Simulation summary

formula; space group; case; functional; VBM depth below vacuum [eV]
SiSn; Pmma; (001) surface plane, 6.1 Å film, hydrogen-capped; HSE06 hybrid DFT; 5.41
lithium tellurite; C2/c; 2D sheet, 1 layer; HSE06@PBE; 6.48